Computed values

Compound & Space group & Case & Functional & Result \\
\hline
MgMoN2 & R-3m & - & SevenNet-0 (machine-learned potential) & wavenumber of the lowest-lying optical phonon at the Brillouin zone centre (negative if imaginary) 160.9 cm-1 \\
C$_{23}$H$_{11}$F$_{5}$O$_{2}$S$_{2}$ & P$\bar{1}$ & - & rVV10 & wavenumber of the lowest-lying optical phonon at the Brillouin zone centre (negative if imaginary) 35.04 cm-1 \\
ZrRuFeAl & F$\bar{4}$3m & - & MACE-MPA-0 (machine-learned potential) & wavenumber of the lowest-lying optical phonon at the Brillouin zone centre (negative if imaginary) 180.7 cm-1 \\
Sc$_{3}$YSe$_{3}$S$_{3}$ & R3 & - & MACE-MPA-0 (machine-learned potential) & wavenumber of the lowest-lying optical phonon at the Brillouin zone centre (negative if imaginary) 80.66 cm-1 \\
UCd$_{2}$O$_{5}$ & C2/c & (001) biaxial strain, ε = +3% & GGA-PBEsol & wavenumber of the lowest-lying optical phonon at the Brillouin zone centre (negative if imaginary) 59.21 cm-1; average electronic part of the relative permittivity 5.112; long-wavelength refractive index n$_{∞}$ averaged over polarisation directions 2.261 \\
RbMg$_{4}$Sb$_{3}$ & P4/mmm & - & GGA-PBEsol & wavenumber of the lowest-lying optical phonon at the Brillouin zone centre (negative if imaginary) 42.31 cm-1 \\
ZrV$_{4}$Se$_{10}$ & P$\bar{3}$m1 & - & rVV10 & wavenumber of the lowest-lying optical phonon at the Brillouin zone centre (negative if imaginary) 17.55 cm-1 \\
Y2PdMn3Ga4 & P-4m2 & - & GGA-PBEsol & wavenumber of the lowest-lying optical phonon at the Brillouin zone centre (negative if imaginary) 68.01 cm-1 \\
C$_{2}$H$_{5}$Cl & P2$_{1}$/c & pressure: 2 GPa & r2SCAN+D3(BJ) & wavenumber of the lowest-lying optical phonon at the Brillouin zone centre (negative if imaginary) 44.49 cm-1 \\
C6H4BCl3N2Se & C2/m & at 1.5 GPa & rVV10 & wavenumber of the lowest-lying optical phonon at the Brillouin zone centre (negative if imaginary) 63.28 cm-1 \\
Sr2RhFeSi2 & P-4m2 & - & SevenNet-l3i5 (machine-learned potential) & wavenumber of the lowest-lying optical phonon at the Brillouin zone centre (negative if imaginary) 70.67 cm-1 \\
ScBiGa$_{2}$O$_{6}$ & P$\bar{3}$ & - & MACE-MPA-0 (machine-learned potential) & wavenumber of the lowest-lying optical phonon at the Brillouin zone centre (negative if imaginary) 60.31 cm-1 \\
C$_{28}$H$_{24}$N$_{2}$O$_{4}$S$_{4}$ & P$\bar{1}$ & - & rVV10 & wavenumber of the lowest-lying optical phonon at the Brillouin zone centre (negative if imaginary) 46.45 cm-1 \\
KNa$_{2}$AgO$_{2}$ & I4/mmm & - & MACE-MPA-0 (machine-learned potential) & wavenumber of the lowest-lying optical phonon at the Brillouin zone centre (negative if imaginary) 79.17 cm-1 \\
GeSn$_{3}$S$_{7}$Se & R3m & - & MACE-MPA-0 (machine-learned potential) & wavenumber of the lowest-lying optical phonon at the Brillouin zone centre (negative if imaginary) 62.22 cm-1 \\
CaTiS$_{3}$ & Pm$\bar{3}$m & - & GGA-PBEsol & wavenumber of the lowest-lying optical phonon at the Brillouin zone centre (negative if imaginary) -105.0 cm-1; reflectivity at 589 nm 58.81 %; n at 589 nm 3.277; extinction coefficient k at 589 nm 3.678; n at 193 nm 1.470; extinction coefficient k at 193 nm 1.073 \\